Computed values

rev-vdW-DF2//r2SCAN+rVV10 run on initially bare tetragonal SrTiO3(001), TiO2-ended, after adsorbing 14.9 HCl per nm², removal of one surface atom as TiCl4(g), 1.21 nm² cell (remark: not checked against measurements; a rebuilt layer, which a real surface needn't reach; an upper bound) finished: minimum removal energy over the sites sampled, any ligands coming from the surface = 2.06 eV
DFT-r2SCAN run on zirconium boride ZrB2 (space group P6/mmm), oxygen interstitial (O_i), competing low-energy geometry, O–B coordination number 1, d(O–nearest ideal B site) = 1.29 Å (remark: not checked against measurements) finished: ZPE-uncorrected site energy measured from the r2SCAN-preferred oxygen site (2-fold coordinated by boron) = 0.14 eV
DFT-r2SCAN run on iridium oxide IrO2 (space group P4_2/mnm), rutile type, tensile loading in the [110] direction, transverse and shear stresses relaxed finished: d(Ir–O) of the most stretched bond at tensile strain ε = 0% = 1.958 Å, d(Ir–O) of the most stretched bond at tensile strain ε = 1% = 1.974 Å, d(Ir–O) of the most stretched bond at tensile strain ε = 2.5% = 1.997 Å, d(Ir–O) of the most stretched bond at tensile strain ε = 5% = 2.038 Å, d(Ir–O) of the most stretched bond at tensile strain ε = 7.5% = 2.084 Å, d(Ir–O) of the most stretched bond at tensile strain ε = 10% = 2.136 Å
rev-vdW-DF2 run on adsorbate-free NiAl(110), ordered monolayer of the alcohol C18H38O (R-OH → RO* + ½ H2, R = octadecyl), areal density 3.46 nm⁻², 2-molecule supercell (remark: not checked against measurements) finished: energy change per molecule on reaction of the gas with the uncoated surface (negative if energy is released) = -2.35 eV, SAM formation energy per area vs the unfunctionalized surface and gas-phase precursor (favorable when negative) = -8.1 eV/nm², bare-surface work function Φ0 = 4.89 eV
optB86b-vdW on r2SCAN geometries run on NbAl3 intermetallic (space group I4/mmm), manganese at the niobium position (Mn_Nb) (remark: not checked against measurements) finished: dissolution energy of Mn with elemental bulk Mn and Nb as reference states = 1.24 eV
r2SCAN+rVV10 run on (001)-oriented monoclinic P21/c Hf0.5Zr0.5O2 between two O-ended IrO2(100) electrodes, short-circuited, 8 cation planes thick, ordered alloy, clamped to the polar phase's lattice, twofold axis a along the polar phase's long axis, rutile IrO2 strained to fit the film, abrupt single-domain model, at the wider of its two interfaces (remark: not checked against measurements; the film reconstructed here) finished: density of atomic contacts across the interface between film-side O and electrode-side Ir = 6.3 per nm², shortest contact distance between film O and electrode Ir atoms = 1.94 Å, average O(film)–Ir(electrode) contact distance = 2.00 Å, density of atomic contacts across the interface between film-side Hf and electrode-side O = 5.0 per nm², shortest contact distance between film Hf and electrode O atoms = 2.11 Å, average Hf(film)–O(electrode) contact distance = 2.18 Å
r2SCAN ΔSCF run on amorphous In-Ga-Zn oxide (In:Ga:Zn = 4:2:3), In atom (with a share of the trapped electrons; neighbours O at 2.08, 2.10, 2.11 and 2.20 Å; nearest metal In at 2.86 Å; 2.07 Å from the defect) at an O vacancy (charge 0; the missing O was bonded to 2 In and 1 Zn; nearest metals In at 1.8 Å, Zn at 2.0 Å, In at 2.1 Å, In at 3.5 Å and Ga at 3.5 Å) (remark: not checked against measurements; a learned potential made the glass) finished: In 3d core-level shift (CLS) from the mean In binding energy in the pristine film = -0.28 eV
DFT-HSE06 run on O vacancy with added 2 H near the interface of Al-doped HfO2/SiO2 on Si(001), 0.5 Å into the amorphous SiO2 from interface 2, the first interface of SiO2 with HfO2 (remark: one site in one model; not checked against measurements) finished: passivation reaction energy referenced to molecular H2 (EF at Si mid-gap, negative = exothermic) = -0.16 eV
DFT-r2SCAN run on aluminum arsenide AlAs (space group F-43m), Mn on Al's site at the Al core of the 90° Shockley partial, Burgers vector 1/6⟨112⟩, line along ⟨110⟩, glide plane (111), core structure: glide set, with the double-period reconstruction, one defect per 16.1 Å of line finished: dNN(Mn), bulk, q = -1 = 2.51 Å, Löwdin atomic charge on Mn in the bulk (q = -1) = 1.09 e, m_Hirshfeld(Mn) in the bulk, q = -1 = 4.40 μ_B
harmonic transition-state theory on RPBE//rev-vdW-DF2 run on reaction RhCl(CO)2* → Rh(CO)2* + Cl* on Si-terminated MnP-type RhSi(011) (axes b < a < c) precovered with 7.6 CH3 per nm², 1.58 nm² of surface per periodic cell (remark: the barrier may be too high, as the path starts above the reactants' lowest state; the layer rearranges into a higher form than its reference, and a lower one may exist; the search may have missed a lower arrangement of the layer; may be too fast, as any rise to the separated fragments isn't counted) finished: common logarithm of the reaction probability per surface collision from the gas phase at 300 °C, layer blocking not included = -17.3
LDA on r2SCAN+rVV10 geometries run on polar o-phase (Pca21) Hf0.5Zr0.5O2 (101) film with 8 layers of metal ions and vacuum on both sides, polarization along c, alternating Hf and Zr planes, 1×2 supercell, 1 O²⁻ moved from the negative to the positive surface per 74 Å² cell (remark: not checked against measurements) finished: γ_surf (mean of both faces) = 1.9 J/m², energy measured from that of the bulk P21/c monoclinic structure = 602.0 meV per cation, parent-crystal ΔE vs. bulk monoclinic (P21/c) = 43.3 meV per cation, vacuum level difference between the polar faces (positive minus negative) = 0.61 eV
PBEsol on HSE06 geometries run on α-Al2O3 (space group R-3c), Cl on O's site next to F on O's site, charge -1, spin 1/2, about C1 symmetry, nucleus: Al with 5 O at 1.83 to 2.14 Å, 2.48 Å from the atom with the most spin (remark: this charge is never the stable one; the isotropic part lacks core polarization) finished: isotropic component of the aluminum-27 hyperfine interaction = 394 MHz, b(²⁷Al) = (A∥ − A_iso)/2 = 14.8 MHz
ωB97M-V/SMD//B3LYP-D4 run on cleavage of the Ge–O bond by aqueous HF2⁻ in the Ge(OH)F2-OGe(OH)3 cluster model of GeO2, 1 M etchant, 3 more waters treated explicitly, associative channel (remark: this method missed its lab check) finished: electronic energy of the fourth transition state relative to the separated reactants (Ge-F forms and H transfer) = -100.3 kJ/mol, relative electronic energy of intermediate 4 (adduct, separated reactants = 0) = -139.8 kJ/mol, ΔE_elec(TS5), H transfer, referenced to separated reactants = -126.4 kJ/mol, ΔE_elec(separated reactants → adduct IM5) = -140.8 kJ/mol, ΔE(TS6) relative to separated reactants, Ge-O bond cleavage = -114.8 kJ/mol
ωB97M-V/SMD//B3LYP-D4 run on second transition state in the aqueous cleavage of the Si-H bond of SiH2(CH3)-H (a cluster model of hydrogen-rich SiC or SiCO) by HF2⁻, 3 further explicit waters, etchant at 1 mol/L, associative path; at this point: Si-H breaks and H transfer finished: Si(central)–H(leaving) Wiberg index = 0.40, charge of the central Si in Knizia's intrinsic atomic orbital scheme = 1.07 e, IAO-derived partial atomic charge on the H being displaced = -0.28 e
DFT-r2SCAN run on amorphous In-Ga oxide (In:Ga = 1:2), O atom (bonded to 3 In; 3.09 Å from the defect) at an O vacancy holding two H (charge +2; as one H on metal and a hydroxyl; the missing O was bonded to 1 In and 2 Ga; nearest metals Ga at 1.9 Å, In at 2.2 Å, Ga at 2.5 Å, Ga at 2.8 Å and Ga at 3.6 Å) (remark: not checked against measurements; a learned potential made the glass; without the cell's charged background, about 0.2 eV higher per unit of positive charge; with the core hole its sign may differ) finished: initial-state O 1s core-level shift (CLS) from the mean O binding energy in the defect-free film = -0.36 eV, defect-induced initial-state shift in the O 1s binding energy of the same atom = 0.05 eV
HISS run on diamond cubic Si, oxygen interstitial complexed with sulfur at a substitutional site (O_i–S_Si), spin-polarized, total moment 1 μB at charge state +1 and 0 μB at charge state 0, not the lowest-energy structure but a metastable one at charge state 0 (remark: such barriers missed their lab check, and real ones can be far lower) finished: electron capture barrier Eb (classical, CCD, initial charge state q = +1) = 0.03 eV, Eb (Marcus), electron capture, q = +1 = 0.00 eV